DFT results

polar o-phase (Pca21) ZrO₂ (110) film with 12 layers of metal ions and vacuum on both sides, polar axis c, bare | r2SCAN+rVV10 (remark: the same calculation in HSE06 missed its lab check; the k-mesh can miss a band edge) | ionization energy from the bulk VBM averaged over both surfaces 6.11 eV
polar o-phase (Pca21) Hf₀.₅Zr₀.₅O₂ (010) film with 6 layers of metal ions and vacuum on both sides, polar axis c, Hf and Zr in alternate planes, with 2 HCl taken up on each face per 27 Å² cell | one-shot HSE06 on r2SCAN+rVV10 orbitals and geometries (remark: not checked against measurements; sensitive to the arrangement of H; the k-mesh can miss a band edge) | ionization energy averaged over both surfaces 8.68 eV | EA (average of both surfaces) 3.73 eV | calculated VBM–CBM gap (counting any surface states) 5.0 eV
a free-standing (111) film of 5 cation layers cut from polar orthorhombic (Pca21) HfO2, polar axis c, with 1 H2O taken up on each face per 45 Å² cell | one-shot HSE06 on r2SCAN+rVV10 orbitals and geometries (remark: this method missed its lab check; sensitive to the arrangement of H; the k-mesh can miss a band edge) | ionisation potential from the bulk valence band maximum at the positively polarised face 7.05 eV | IE from the bulk valence band edge (P⁻ face) 9.10 eV